DFT results

H:Si(001)-2×1, reaction GaCH3(g) + H* → GaH(CH3)* (insertion in a surface bond) at a surface Si atom, 2.36 nm² supercell by r2SCAN+rVV10 => out-of-plane dipole moment change per cell from the starting surface to the transition state (outward positive) 0.23 e Å, transition-state Hirshfeld charge of the reacting silicon atom 0.01 e, transition-state Hirshfeld charge of the reacting hydrogen atom -0.11 e, transition-state Hirshfeld charge of the reacting gallium atom 0.26 e, change in the cell's outward dipole (with the products adsorbed, from the surface before the step) 0.11 e Å
Si0.5Ge0.5(100)-(2×1), with one Cl on each dimer atom, etch step (*Ge)SiCl3 → *GeCl + SiCl2(g) (SiCl2 leaving; once the site has reacted with 2 HCl), at the Si that starts bonded to Cl at 2.03, Cl at 2.03, Cl at 2.04 and Ge at 2.43 Å, whose 2.03 Å bond breaks, whose 2.43 Å bond breaks, 1.22 nm² cell by r2SCAN+rVV10 (remark: includes the strain of a crowded layer; may include the relief of strain in an etched pit; one random arrangement of the alloy) => change in outward dipole moment per cell after the reaction step and removal of any gaseous product, relative to the surface before the step -0.06 e Å
Cl-Ge(100) surface (2×1, 1 Cl on each dimer atom), etch step (*Ge)2(*GeCl)GeCl + H2O(g) → (*Ge)2GeCl(OH) + *GeHCl (H2O breaking the Ge-Ge dimer bond), 1.28 nm² surface cell by r2SCAN+rVV10 => change in surface-normal dipole per cell at the TS vs. the pre-reaction surface (outward positive) 0.19 e Å, transition-state Hirshfeld charge of the reacting oxygen atom -0.19 e, transition-state Hirshfeld charge of the reacting hydrogen atom 0.03 e, change in surface-normal dipole per cell with products adsorbed vs. the pre-reaction surface (outward positive) 0.17 e Å
amorphous SiO2 with 2.1 OSiMe3 and 2.1 OH per nm², etch step (*O)3Si(OSi(CH3)3) + HF(g) → (*O)3SiF + Si(CH3)3(OH)(g) (HF replacing OSi(CH3)3), at the Si that starts bonded to O at 1.59, O at 1.61, O at 1.65 and O at 1.65 Å, whose 1.59 Å bond breaks, 1.45 nm² cell by r2SCAN+rVV10 (remark: one patch of a glass that a learned potential made; one site of one small amorphous model) => change in outward dipole moment per cell after the reaction step and removal of any gaseous product, relative to the surface before the step -0.16 e Å